First-principles data

Formula & Space group & Case & Theory & Remark & Isotropic ³¹P hyperfine coupling a [MHz] & Axial ³¹P hyperfine coupling b (A∥ = a + 2b) [MHz] \\
\hline
zincblende InP & F$\bar{4}$3m, cubic & selenium–vacancy defect pair (Se$_\text{P}$–v$_\text{In}$), charge -1, spin 1/2, about Cs symmetry, nucleus: P with 4 In at 2.56 to 2.58 Å, 4.06 Å from the atom with the most spin, mean of 2 alike & r²SCAN on HSE06 geometries & the isotropic part lacks core polarization & 38.9 & 16.7 \\
zincblende GaP & F$\bar{4}$3m, cubic & magnesium–vacancy defect pair (Mg$_\text{Ga}$–v$_\text{P}$), charge -3, spin 1/2, about Cs symmetry, nucleus: P with 4 Ga at 2.35 to 2.45 Å, 2.45 Å from the atom with the most spin, mean of 2 alike & DD-PBE0 on HSE06 geometries & the isotropic part lacks core polarization & 30.7 & 4.10 \\
hexagonal GaN & - & boron–phosphorus defect pair (B$_\text{Ga}$–P$_\text{N}$), charge +1, spin 1/2, about Cs symmetry, nucleus: P with 1 B at 2.15 Å and 3 Ga at 2.25 to 2.26 Å, part of the defect and with the most spin & DD-PBE0 on HSE06 geometries & this charge is never the stable one; the isotropic part lacks core polarization & 175 & 149 \\
zincblende Si$_{0.5}$Ge$_{0.5}$ & - & phosphorus–phosphorus defect pair (P$_\text{Ge}$–P$_\text{Si}$), an ordered alloy, charge +1, spin 1/2, about C3v symmetry, nucleus: P with 3 Si at 2.30 Å, part of the defect, 2.68 Å from the atom with the most spin & r²SCAN on HSE06 geometries & the isotropic part lacks core polarization & 861 & 88.1 \\